Simulation summary

clean (001)-oriented C54 TiSi₂ surface, surface Si atom (bonded to 4 Ti and 3 Si, and to Sn of the adsorbate; level with the adsorbate-free surface's top heavy atom) beside intact adsorbed Sn(NMe2)4, adsorbed at an areal density of 0.64/nm² | PBEsol ΔSCF on r²SCAN+rVV10 geometries (remark: its lab check passed, but had no case like this; the thin slab distorts; the surface is metastable, as it has a lower form; partly dissociated, with a bond stretched by over 18%; at best metastable, as a reacted form is lower) | core-level Si 2p3/2 binding energy (from the Fermi level, calibrated to one measured line) 99.34 eV | core-level Si 2p3/2 binding-energy shift (relative to the substrate's own line) 0.18 eV
bare Si0.5Ge0.5(100), with buckled dimers (p(2×2)), surface Si atom (bonded to Si and 2 Ge, and to Ru of the adsorbate; 0.4 Å below the adsorbate-free surface's top heavy atom) beside intact adsorbed Ru(EtCp)2, coverage 0.82 per nm² | PBEsol ΔSCF on r²SCAN+rVV10 geometries (remark: its lab check passed, but had no case like this; one random arrangement of the alloy; partly dissociated, with a bond stretched by over 18%) | core-level Si 2p3/2 binding energy (from the vacuum level of the adsorbate-free surface, calibrated to one measured line) 104.26 eV | core-level Si 2p3/2 binding-energy shift (relative to the substrate's own line) -0.04 eV